Computed values

compound & functional & remark & W-As distance to the leaving ligand in the reactant [Å] & total Wiberg-Mayer bond order to the leaving ligand & Bader charge on the leaving ligand in the reactant [e] & electronic dissociation energy to unrelaxed fragments [kJ/mol] \\
\hline
gas-phase reaction WF6(AsH3) → WF6 + AsH3 & PBE0-D3(BJ) & a ligand is only loosely held & 4.603 & 0.00 & 0.01 & 6 \\